With DFT (LDA), we obtain for PtSi2 (space group Fm-3m) a density of states within about 0.4 eV of the Fermi level of 0.312 states/eV per atom.
Calculations on Mg2Al3In3 (space group C222) with DFT-HSE06 yield a density of states within about 0.4 eV of the Fermi level of 0.344 states/eV per atom, a highest zone-centre vibration of the computed cell of 233.2 cm⁻¹ and an energy of mixing from MgIn3 and MgAl3 in the I4/mmm structure of 66.47 meV/atom.
With DFT-r2SCAN, we obtain for LaYSc2Au4Al4 (space group C2/m) a density of states within about 0.4 eV of the Fermi level of 0.468 states/eV per atom.
With MS-PBEl, we obtain for tantalum niobium gallium boride (TaNbGaB) (space group Cm) a density of states within about 0.4 eV of the Fermi level of 0.333 states/eV per atom.
With DFT (LDA), we obtain for TaNb5V4 (space group Amm2) a density of states within about 0.4 eV of the Fermi level of 1.502 states/eV per atom.
Calculations on Ru4Ni3PdP4 (space group P-43m) with BEEF-vdW (remark: doubtful) yield a density of states within about 0.4 eV of the Fermi level of 0.564 states/eV per atom.
With BEEF-vdW, we obtain for ordered V2Te0.5Se0.5 (space group Imma) a density of states within about 0.4 eV of the Fermi level of 0.874 states/eV per atom and an energy of mixing from V2Se and V2Te in the P4/nmm structure of -3.014 meV/atom.
With r2SCAN+SOC, we obtain for Cd2SnSe2Te (space group C2/m) a density of states within about 0.4 eV of the Fermi level of 0.148 states/eV per atom.
Calculations on Sr2RuCdO6 (space group C2/m) with v2-sregTM yield a density of states within about 0.4 eV of the Fermi level of 0.356 states/eV per atom, a spin polarisation near the Fermi level of 95.42 % and a largest spin moment on one atom of 1.345 μB.
With r2SCAN+SOC, we obtain for In3Te2 (space group C2/m) a density of states within about 0.4 eV of the Fermi level of 0.327 states/eV per atom.
With DFT (LDA), we obtain for Sr2ZnNi3Si4N2 (space group C222) a density of states within about 0.4 eV of the Fermi level of 0.346 states/eV per atom.
With revTPSS, we obtain for PdSn intermetallic (space group Pnma) a density of states within about 0.4 eV of the Fermi level of 0.271 states/eV per atom.
Calculations on tungsten vanadium carbide (WVC2) (space group P-6) with MS-PBEl yield a density of states within about 0.4 eV of the Fermi level of 0.361 states/eV per atom.
With DFT-PBEsol, we obtain for magnesium aluminum boride (Mg3AlB8) (space group P6/mmm) a density of states within about 0.4 eV of the Fermi level of 0.181 states/eV per atom, a shear modulus (Hill average) of 130.9 GPa, a Young's modulus (Hill average) of 309.8 GPa, an elastic constant C11 of 491.4 GPa, an elastic constant C12 of 68.35 GPa and an elastic constant C13 of 18.73 GPa.
Calculations on chromium indium boride (Cr2InB2) (space group Cmmm) with DFT-PBEsol yield a density of states within about 0.4 eV of the Fermi level of 0.721 states/eV per atom and a highest zone-centre vibration of the computed cell of 905.0 cm⁻¹.
With DFT-PBEsol, we obtain for Ti3Ta3Al2C4 (space group P3m1) a density of states within about 0.4 eV of the Fermi level of 0.310 states/eV per atom, a shear modulus (Hill average) of 144.9 GPa, a Young's modulus (Hill average) of 350.5 GPa, an elastic constant C11 of 391.1 GPa, an elastic constant C12 of 99.42 GPa and an elastic constant C13 of 120.9 GPa.
With r2SCAN+SOC, we obtain for Sc6As2PS3 (space group C2/m) a density of states within about 0.4 eV of the Fermi level of 0.390 states/eV per atom.
With rVV10, we obtain for ordered Ba0.5Sr0.5Mg2Ag3 (space group P6/mmm) (+4.5% (10-10) biaxial strain, out-of-plane dimension fixed) a density of states within about 0.4 eV of the Fermi level of 0.481 states/eV per atom.
Calculations on SnSi7C2Ge6 (space group Imm2) with GFN1-xTB (tight binding) yield a density of states within about 0.4 eV of the Fermi level of 0.260 states/eV per atom.
With SCAN+rVV10, we obtain for La4Ni2Zn2BC (space group I4/mmm) a density of states within about 0.4 eV of the Fermi level of 0.691 states/eV per atom.
Calculations on Al3N2P (space group P3m1) (shear strain of +4.5% between the [0001] and [11-20] directions) with DFT-PBEsol yield a density of states within about 0.4 eV of the Fermi level of 0.070 states/eV per atom, an energy relative to the unstrained cell of 4.781 meV/atom and a shear stress of 2.562 GPa.
With DFT (LDA), we obtain for Mn3Pb (space group P4mm) (on the lattice of Mn3Sn) a density of states within about 0.4 eV of the Fermi level of 1.045 states/eV per atom and a largest spin moment on one atom of 1.949 μB.
With DFT-PBEsol, we obtain for magnetite (ferroferric oxide) (external pressure of 5 GPa) a density of states within about 0.4 eV of the Fermi level of 0.843 states/eV per atom and a spin polarisation near the Fermi level of -93.05 %.
With DFT-PBEsol, we obtain for zirconium selenide (ZrSe) (space group P4/nmm) a density of states within about 0.4 eV of the Fermi level of 0.589 states/eV per atom and a highest zone-centre vibration of the computed cell of 240.8 cm⁻¹.
Calculations on LaRuGeSi2 (space group Fmm2) with r2SCAN+SOC yield a density of states within about 0.4 eV of the Fermi level of 0.364 states/eV per atom.
Calculations on YLu3Co4C4 (space group I-42m) with DFT-r2SCAN yield a density of states within about 0.4 eV of the Fermi level of 0.459 states/eV per atom, a spin polarisation near the Fermi level of -21.09 %, a highest zone-centre vibration of the computed cell of 864.5 cm⁻¹, a largest spin moment on one atom of 1.162 μB and an energy of mixing from YCoC and LuCoC in the P42/mmc structure of 2.215 meV/atom.
Calculations on Ta2Nb3W (space group Cmmm) with revTPSS yield a density of states within about 0.4 eV of the Fermi level of 1.201 states/eV per atom.
With DFT (LDA), we obtain for SnPbGeCSi8 (space group P1) a density of states within about 0.4 eV of the Fermi level of 0.130 states/eV per atom.
With DFT-PBEsol, we obtain for In4N2PAs (space group Cm) a density of states within about 0.4 eV of the Fermi level of 0.156 states/eV per atom.
With LDA+U, we obtain for GdIr2Si2 (space group I4/mmm) (-1% biaxial strain in the (001) plane) a density of states within about 0.4 eV of the Fermi level of 0.346 states/eV per atom and a largest spin moment on one atom of 6.936 μB.
Calculations on CaMgAu2Al intermetallic (space group F222) with HSEsol yield a density of states within about 0.4 eV of the Fermi level of 0.391 states/eV per atom.
With PBEsol+SOC, we obtain for Co2AgAl2 (space group Cm) a density of states within about 0.4 eV of the Fermi level of 0.853 states/eV per atom, a largest spin moment on one atom of 1.100 μB and a largest orbital moment on one atom, in size of 0.091 μB.